| Compound | Space group | System | lab value | Functional | Calculated bandgap [eV] |
|---|---|---|---|---|---|
| BaAuSn | P6̄m2 | - | - | DFT (PBEsol) | 0.00 |
| (010)-oriented Ag₂SnSe₂Te surface | Cmc2₁ | 3.8 Å film | - | DFT (PBEsol) | 0.72 |
| BaAuIn3 | I4mm | (100) surface, 4.7 Å film | - | hybrid DFT (HSE06) | 0.00 |
| (110)-oriented zinc-blende LiCl surface | - | 7.7 Å film | bulk LiCl (NaCl structure, Fm-3m): band gap = 9.5 eV (approximate value) | DFT (r2SCAN) | 6.64 |
| (100)-oriented YNi₂SiP surface | I4mm | 7.7 Å film | - | DFT (PBEsol) | 0.00 |
| (112̄0)-oriented Au₃Ag₂In surface | P6̄m2 | 7.4 Å film | - | DFT (PBEsol) | 0.00 |
| Pb₄AsI₅ | C2/m | - | - | DFT (r2SCAN) | 1.09 |
| Cs₃K₂AuAs₂ | R3̄m | - | - | HISS | 1.82 |
| (100)-oriented CaNiCN surface | P4/nmm | 6.8 Å film | - | hybrid DFT (HSE06) | 0.00 |
| Ag₄Au₂Cu | Immm | - | - | hybrid DFT (HSE06) | 0.00 |
| In2NAs | Pmc21 | (110) surface, 16.9 Å film | - | DFT (r2SCAN) | 0.33 |
| (100)-oriented IrAl₃ surface | Pnma | 10.6 Å film | - | sX-LDA | 0.00 |
| TiNbMo4Ru2 | R-3m | (10-10) surface, 3.8 Å film | - | HSE12s | 0.00 |
| (010)-oriented Na₃LiWO₅ surface | P1̄ | 11.4 Å film | - | DFT (PBEsol) | 3.12 |
| PtTeSe4 | C2/m | sheet, 2 layers | - | r²SCAN+D3(BJ) | 0.31 |
| (112̄0)-oriented ZrNb₂WN₄ surface | P3m1 | 5.9 Å film | - | hybrid DFT (HSE06) | 0.00 |
| Hf₅Ru₄Zn | P4/mmm | - | - | DFT (r2SCAN) | 0.00 |
| MgRh₂ | P6₃/mmc | - | - | hybrid DFT (HSE06) | 0.00 |
| (010)-oriented MoInO₄ surface | Cmmm | 13.6 Å film | - | GAM | 0.00 |
| (100)-oriented VW₄Si₃ surface | I4/mcm | 9.6 Å film | - | hybrid DFT (HSE06) | 0.00 |
| antimonselite (Sb₂Se₃) | - | 2D slab, 2 layers | bulk Sb2Se3 (Pnma): band gap = 1.2 eV (300 K) | HSE06@PBE | 1.21 |
| Ca₂Ir₂GaAl | C2/c | - | - | r²SCAN+D3(BJ)+SOC | 0.00 |
| (010)-oriented Sr₂Zn₃O₅ surface | Immm | 6.3 Å film | - | DFT (r2SCAN) | 1.73 |
| (100)-oriented Mn₂Zr₂CGe₂ surface | I4/mmm | 7.6 Å film | - | HSE03 | 0.00 |